Simulation summary

ScPd2Cu, (100) film, about 10 Å thick ({110} on the underlying tetragonal axes), with Au for the outermost Cu | DFT (PBEsol) | work function Φ 4.08 eV
HfTiPdCu [P4mm], (110) surface, 6.8 Å film | hybrid DFT (HSE06) | work function Φ 4.26 eV
CoIr$_{6}$Ru$_{5}$ [Immm] | PET-OMat-S (machine-learned potential) | minimum optical phonon frequency ω$_{min}$ at the Γ point (imaginary modes negative) 112.1 cm⁻¹
La2PdIn2 [C2/m] | TASK | mean density of states in a window of roughly ±0.2 eV centred on E$_{F}$ 0.579 states/eV per atom
Ga$_{4}$N$_{2}$AsSb [P$\bar{4}$m2] | DFT (r2SCAN) (remark: doubtful) | mean density of states in a window of roughly ±0.4 eV centred on E$_{F}$ 0.173 states/eV per atom
Pt$_{4}$Mo$_{5}$(110) surface [I4/mmm], film 5.9 angstroms in thickness | r²SCAN+SOC (remark: doubtful: it includes the strain energy of another functional's geometry) | surface energy γ 2.28 J/m²
Al$_{2}$ScSi$_{2}$(0001) surface [P$\bar{3}$m1], film 12.3 angstroms in thickness | rev-vdW-DF2 (remark: doubtful) | mean density of states in a window of roughly ±0.2 eV centred on E$_{F}$ 0.456 states/eV per atom
RbCo3O6 [C2/m], (010) surface, 4.2 Å film | DFT (r2SCAN) | surface energy γ 1.12 J/m²
PdSeO3 [C2/m], sheet, 3 layers | rVV10 | cleaving energy 0.52 J/m²
CuAuYSi$_{2}$(100) surface [I$\bar{4}$m2], film 8.1 angstroms in thickness | DFT (PBEsol) (remark: doubtful) | mean density of states in a window of roughly ±0.2 eV centred on E$_{F}$ 0.458 states/eV per atom
V2Pd5 [C2/c] | DFT (PBEsol) (remark: without LO-TO splitting) | maximum zone-center phonon frequency (no LO-TO splitting) 239 cm⁻¹
In$_{4}$N$_{3}$As(11$\bar{2}$0) surface [P3m1], film 5.5 angstroms in thickness | DFT (r2SCAN) | IP 5.11 eV
In$_{2}$PdHf$_{6}$ [P$\bar{6}$2m], neutral In vacancy, 27 atoms/cell | HSE12s | mean density of states in a window of roughly ±0.4 eV centred on E$_{F}$ 0.697 states/eV per atom
Al$_{2}$In$_{3}$Ti$_{3}$(10$\bar{1}$0) surface [P$\bar{6}$2m], film 12.8 angstroms in thickness | r²SCAN+rVV10 | work function Φ 3.99 eV
ZrSc$_{4}$O [P$\bar{1}$], neutral Sc vacancy (14-fold site), 36 atoms/cell | hybrid DFT (HSE06) | mean density of states in a window of roughly ±0.4 eV centred on E$_{F}$ 0.753 states/eV per atom
Ag$_{2}$Li$_{3}$O$_{4}$ [C2/m] | AM05 | formation energy from the elements -1.05 eV/atom
CuAuLa$_{2}$(110) surface [Pmn2$_{1}$], film 7.9 angstroms in thickness | optB86b-vdW | mean density of states in a window of roughly ±0.2 eV centred on E$_{F}$ 1.005 states/eV per atom
Zn$_{6}$MgO$_{7}$ [Cm], neutral Zn vacancy (site 4 of 6), 28 atoms/cell | BEEF-vdW | total spin magnetic moment of the cell 1.93 μB | largest local magnetic moment (spin contribution) 0.325 μB
Sb$_{4}$S$_{2}$SeTe$_{3}$ [Cm], 2D form, number of layers: 1 | DFT (LDA) | hole conductivity effective mass (directional harmonic mean) 0.655 mₑ
CuRuCaSrO$_{6}$ [R3] | TM (remark: doubtful: the cell isn't fully relaxed) | computed bandgap energy 0.00 eV
L12 Mn$_{3}$Sb(111) surface [Pm$\bar{3}$m], film 8.7 angstroms in thickness | LDA+SOC | work function Φ 4.49 eV
SrTaIr2Al [I-4m2], (100) surface, 8.4 Å film | vdW-DF-cx | computed bandgap energy 0.00 eV
AuLuSi [P$\bar{6}$m2], In dopant on a Si site, sublattice concentration 1/8 | hybrid DFT (HSE06) | substitutional energy 0.46 eV
ZnTiO3 [P-1], (110) surface, 11.7 Å film | TM (remark: doubtful: it includes the strain energy of another functional's geometry) | surface energy γ 1.11 J/m²
AlZr$_{4}$(110) surface [I4/m], film 14.9 angstroms in thickness | vdW-DF3-opt1 | computed bandgap energy 0.00 eV
Fe$_{4}$Mn$_{3}$ [R3], Cu dopant on a Fe site (site 2 of 2), sublattice concentration 1/20 | r²SCAN+rVV10 (remark: doubtful: the cells may differ in a second way, such as a distortion that only some of them made, so their differences needn't come from the stated change) | substitutional energy -2.74 eV
GaBiO$_{3}$ [Cm], neutral antisite Ga on the Bi sublattice, 30 atoms/cell | HSE12 | computed largest energy gap near the Fermi level 4.246 eV | computed ε(lowest unoccupied) − ε(highest occupied) 4.246 eV
Pd$_{4}$InSb$_{3}$, thin film exposing the (010) face, thickness ≈ 11 Å, indices referred to the ordered cell, P substituted for the outermost Sb | HISS+SOC | mean density of states in a window of roughly ±0.2 eV centred on E$_{F}$ 0.291 states/eV per atom
Mo$_{3}$VN$_{4}$ [P$\bar{6}$m2], neutral interstitial H, 32-atom cell, chemical potentials of the pure elements | r²SCAN-L (remark: doubtful: it includes the strain energy of another functional's geometry) | E$_{f}$ 1.14 eV
PtSnO$_{4}$(010) surface [Cmmm], film 6.6 angstroms in thickness | MACE-MPA-0 (machine-learned potential) | surface energy γ 0.68 J/m²
Sn$_{3}$Ti$_{5}$ [P6$_{3}$/mcm] | LAK | mean density of states in a window of roughly ±0.4 eV centred on E$_{F}$ 0.781 states/eV per atom
SnIr$_{2}$LaSb(100) surface [P4/nmm], film 4.4 angstroms in thickness | r²SCAN+SOC (remark: doubtful) | mean density of states in a window of roughly ±0.2 eV centred on E$_{F}$ 0.439 states/eV per atom